Calculated properties

With r2SCAN+rVV10, we obtain for InSn2Se3 (#71) an enthalpy of formation of -0.46 eV atom⁻¹.
Calculations on Mg2CoRuGe2 (Ibam) with r2SCAN meta-GGA (remark: metallic, and in good metals electrons carry most of the heat) yield a K/μ of 1.91, a P-wave velocity VP of 5.35 km/s, a S-wave velocity VS of 2.97 km/s, a Debye velocity of 3.30 km/s, a Debye temperature of 387 K and a glass limit of κ_lat of 0.97 W/(m·K).
Calculations on NaTi3Bi5 (#191) with r2SCAN+rVV10 yield a mean Bader effective charge QB of Na of 0.87 e, a mean Bader effective charge QB of Ti of 0.91 e and a mean Bader effective charge QB of Bi of -0.72 e.
Calculations on C15H8ClN2O3Re (C2/m) with r2SCAN+rVV10 yield a volume per atom of 11.2 Å³ per atom.
With r2SCAN meta-GGA, we obtain for Ru2WAl (P4/mmm) an electronic DOS at the Fermi energy of 0.52 per eV per atom.
Calculations on ScCu5In7 (#44) with r2SCAN meta-GGA yield a volume per atom of 18.2 Å³ per atom.
With r2SCAN+rVV10 shifted to the HSE06 gap, we obtain for Sr3SiAs4 (#62) a calculated absorption onset relative to the band gap of 0.07 eV, a direct absorption onset at α = 10 μm⁻¹ of 1.98 eV, a direct absorption coefficient at 589 nm of 24 per μm and a photovoltaic efficiency limit of a 0.5 μm film from direct optical transitions of 26.8 %.
With r2SCAN meta-GGA, we obtain for Y3NiPd2 (#11) a bare intraband plasma frequency ħω_p of 3.32 eV, a smallest principal value of unscreened ħω_p of 2.76 eV, a lowest volume plasmon energy Ep of 11.53 eV, a localised surface plasmon Q factor (−ε1/ε2) for 633 nm light of 0.20, a total solar absorptance of an opaque surface of 42 % and a fraction of daylight transmitted by a 10-nm-thick film of 30 %.
With r2SCAN meta-GGA, we obtain for Mn2Rh5SiB2 (#127) a mean Bader effective charge QB of Mn of 0.98 e, a mean Bader effective charge QB of Rh of -0.53 e, a mean Bader effective charge QB of Si of 0.71 e and a mean Bader effective charge QB of B of 0.00 e.
Calculations on La8As3TeSe4 (#166) with r2SCAN+rVV10 yield an incompressibility of 71 GPa.
With r2SCAN meta-GGA, we obtain for BaI2·2H2O (#15) a 44 component of the elastic stiffness tensor in Voigt notation of 11.5 GPa, a 55 component of the elastic stiffness tensor in Voigt notation of 12.8 GPa, a 66 component of the elastic stiffness tensor in Voigt notation of 12.9 GPa, a 15 component of the elastic stiffness tensor in Voigt notation of 7.4 GPa, a 25 component of the elastic stiffness tensor in Voigt notation of 1.5 GPa and a 35 component of the elastic stiffness tensor in Voigt notation of -6.4 GPa.
With r2SCAN+U, we obtain for Sr2CrUO6 (#14) a mean Bader effective charge QB of Sr of 1.62 e, a mean Bader effective charge QB of Cr of 1.89 e, a mean Bader effective charge QB of U of 2.72 e and a mean Bader effective charge QB of O of -1.31 e.
With r2SCAN meta-GGA, we obtain for AgIn2S4 (#227) an electronic DOS at the Fermi energy of 0.99 per eV per atom.
With r2SCAN meta-GGA, we obtain for Ca3In2Sn (#65) a volume-specific absorption cross-section σ_abs/V of a small sphere in H₂O (400–700 nm) of 24 μm²/μm³ and a volume-specific absorption cross-section σ_abs/V of a small sphere in H₂O (700–1350 nm) of 4.3 μm²/μm³.
Calculations on Y2Ni2Ge (C2/c) with r2SCAN meta-GGA yield a calculated E_gap of 0.00 eV.
Calculations on MnNi5Pt6 (#65) with r2SCAN meta-GGA yield a plasma frequency of 5.62 eV, an rms electron group velocity at EF of 4.23 ×10⁵ m/s, a ρλ of 8.71 ×10⁻¹⁶ Ω m², a minimum plasma frequency of 4.88 eV, a maximum plasma frequency of 6.12 eV and a product of bulk resistivity and mean free path (ρ0λ) along the optimal axis of 7.27 ×10⁻¹⁶ Ω m².